HSE06 run on BaAsO3 (space group Fm-3m) finished: formation energy = -1.9 eV per atom
r2SCAN+D4 run on C6H8Cl6Cu2N4 (space group P-1), -1.6% biaxial strain in the (001) plane (remark: not the ground state) finished: calculated band gap = 0.9 eV
r2SCAN run on V5MnFe4 (space group P4/mmm), +3% biaxial strain in the (001) plane, other dimensions held (remark: doubtful) finished: density of states within about 0.2 eV of the Fermi level = 0.590 states/eV per atom, spin polarisation near the Fermi level = 34.46 %, largest spin moment on one atom = 2.871 μB
PBEsol run on MoZnSe4 (space group P2/c) finished: formation energy = -0.2 eV per atom